Calculated properties

[MS2] ordered Sn0.2Ge0.2Si0.6 in No. 160: calculated E_g = 0.24 eV
[LDA] InAl3P3As in Amm2, at 2 GPa: calculated E_g = 0.79 eV